Simulation summary

DFT-LDA predicts that the neutral arsenic vacancy (V_As) (site 3 of 3) in orthorhombic Al₄PAs₃ [Pmn2₁] (32-atom cell) (remark: doubtful) has a net magnetic moment of the simulation cell (spin only) of 0.000 μB and a largest local magnetic moment (spin contribution) of 0.000 μB.

revTPSS predicts that a neutral F vacancy (4-fold site) in RbLi2F3 [I4/mmm] (30-atom cell) has a net magnetic moment of the simulation cell (spin only) of 1 μB and a largest local magnetic moment (spin contribution) of 0.029 μB.